First-principles data

Crystal & Space group & Case & Method & Remark & Result & experimental value \\
\hline
Mo$_{2}$O$_{4}$(P$_{2}$O$_{7}$) & Pnma & - & r²SCAN & - & ΔH$_{f}$ -2.17 eV atom⁻¹ & - \\
In$_{2}$W$_{3}$O$_{12}$ & Pbcn & - & HSE06 & - & calculated band gap 6.20 eV & - \\
NbMo$_{2}$Si$_{6}$ & I4/mmm & - & r²SCAN & - & energy cost of the most favourable interchange of two atoms of different species 0.16 eV & - \\
YInO$_{3}$ & P6$_{3}$cm & partner: Cu(111) & r²SCAN & - & r2SCAN work of adhesion to Cu(111) 0.88 J/m²; ratio of work of adhesion to work of cohesion for the interface with Cu(111) (DFT-r2SCAN) 0.28; r2SCAN interface energy with Cu(111) 1.92 J/m² & - \\
Mg$_{5}$Zn$_{6}$ & Cmmm & - & r²SCAN & - & volumetric mass density 4.45 g/cm3; energy relative to competing phases 39 meV per atom; crystal binding energy relative to isolated atoms 1.68 eV atom⁻¹; DOS at the Fermi level 0.25 per eV per atom & - \\
Cs$_{2}$Mg$_{3}$SnP$_{4}$ & Cm & - & HSE06 & - & calculated smallest direct gap 0.78 eV; calculated band gap in the presence of spin-orbit coupling 0.78 eV; volumetric mass density 3.45 g/cm3; energy relative to competing phases 15 meV per atom & - \\
Ca$_{16}$N$_{8}$BrF$_{7}$ & P-1 & - & HSE06 & - & ΔH$_{f}$ -1.96 eV atom⁻¹ & - \\
(213)-oriented Pd$_{3}$Zn surface & I4/mmm & - & r²SCAN & - & surface formation energy 1.54 J/m² & - \\
Li$_{2}$Ba$_{5}$W$_{3}$O$_{15}$ & P6$_{3}$mc & - & r²SCAN+rVV10 & - & ΔH$_{f}$ -2.92 eV atom⁻¹ & - \\
Dy$_{2}$FeN$_{3}$ & Immm & - & GGA-PBEsol & 4f moments left out & net magnetic moment μ 0.00 μ_B/atom & - \\
Na$_{2}$In$_{2}$GeSe$_{6}$ & Cc & - & r²SCAN & - & volumetric mass density 4.24 g/cm3; energy relative to competing phases -24 meV per atom; crystal binding energy relative to isolated atoms 3.21 eV atom⁻¹ & density = 4.38 g/cm³ (monoclinic, calculated from X-ray cell) \\
wolframite-type MgWO4 & P2/c & - & r²SCAN & - & electronic part of the relative permittivity at the r²SCAN level 4.10 & - \\
(10-10)-oriented Sc$_{6}$Zr$_{2}$N surface & P-3m1 & - & r²SCAN & - & surface formation energy 1.45 J/m² & - \\
BaTa2O6 & P4/m & - & HSE06 & - & calculated band gap 3.84 eV & BaTa2O6 (orthorhombic): band gap = 4.1 eV \\
rock-salt BaTe & Fm-3m & - & r²SCAN+rVV10 & - & ΔH$_{f}$ -2.11 eV atom⁻¹ & formation enthalpy = -269.6 kJ/mol \\
FeGa$_{2}$S$_{4}$ & P-3m1 & - & HSE06 & - & calculated smallest direct gap 1.89 eV & - \\
3C-SiC & F-43m & (110) surface, slab: large & the study of adsorption in HSE06 (starting from r²SCAN's structures) & - & O adsorption energy (HSE06) 0.98 eV; S adsorption energy (HSE06) -1.10 eV; E$_{ads}$(O) − E$_{ads}$(S) (HSE06) 2.076 eV & - \\
Sr$_{3}$NiPtO$_{6}$ & R-3c & - & r²SCAN & - & highest magnetic moment on any atom 1.63 Bohr magnetons; saturation magnetisation μ_0M_s 0.00 T; E(lowest non-FM order) − E(FM) -2 meV per magnetic atom & - \\
Er2Zr3Sn4 & P21/c & - & r²SCAN & - & surface energy γ of the lowest-energy face in its most stable termination 1.15 J/m²; Φ (lowest-energy face, lowest-energy termination) 3.56 eV & - \\
MoCoB & Pnma & (101) surface, no spin & r²SCAN & - & surface formation energy 3.80 J/m² & - \\
Mg3MnO4 & I4/mmm & (100) surface & r²SCAN+U & - & IP 3.63 eV & - \\
Ti13Co8Al9 & R3m & - & r²SCAN & - & bulk modulus 153 GPa & - \\
LiAlGeSe$_{4}$ & I-4 & - & DD-RSH-CAM with spin-orbit coupling & - & calculated band gap 3.14 eV & - \\
(112)-oriented Bi$_{2}$O$_{2}$Te surface & I4/mmm & - & r²SCAN+rVV10 & - & semilocal electron affinity χ = E$_{vac}$ − E$_{C}$ 4.28 eV; semilocal IP 4.44 eV & - \\